Computed values

formula  symmetry  functional  average distance from the S site to its 6 nearest neighbors [angstrom]
monoclinic Zn$_2$Cd$_2$MgS$_5$  C2/m, no. 12  DFT-PBE  2.655
Mg4ZnS5  C2/m  DFT-PBE  2.601